Relaxed structures from a DFT study of a free-standing 0.73 nm diameter [100] nanowire of PdSi (Pnma); 16 atoms per repeat

They can include metastable forms, forms that only their symmetry keeps from distorting, and reference structures, such as a clean host or a free molecule. Many lattices were held, and may come from another functional.

A wire (8 Pd and 8 Si atoms), relaxed in PBEsol:
16
Lattice="5.5894 0 0 0 17.9 0 0 -8.95 15.5018" pbc="T F F"
Pd 2.752 4.333 4.545
Pd 5.534 4.292 5.072
Si 1.509 6.293 5.59
Si 3.923 2.713 5.824
Si 3.99 5.981 5.756
Si 1.714 3.955 6.64
Pd 0.082 2.515 7.449
Pd 0.06 5.719 7.562
Pd 2.854 5.719 7.94
Pd 2.876 2.515 8.053
Si 4.509 3.955 8.862
Si 1.128 2.713 9.678
Si 1.195 5.981 9.745
Si 4.303 6.293 9.912
Pd 2.74 4.292 10.43
Pd 5.547 4.333 10.957

A wire (8 Pd and 8 Si atoms), relaxed in r2SCAN:
16
Lattice="5.5894 0 0 0 17.9 0 0 -8.95 15.5018" pbc="T F F"
Pd 2.76 4.32 4.506
Pd 5.529 4.305 5.055
Si 1.53 6.288 5.59
Si 3.969 5.981 5.75
Si 3.923 2.693 5.795
Si 1.729 3.948 6.606
Pd 0.076 2.535 7.443
Pd 0.047 5.729 7.553
Pd 2.842 5.729 7.949
Pd 2.871 2.535 8.059
Si 4.524 3.948 8.895
Si 1.129 2.693 9.706
Si 1.174 5.981 9.752
Si 4.324 6.288 9.912
Pd 2.734 4.305 10.447
Pd 5.555 4.32 10.996
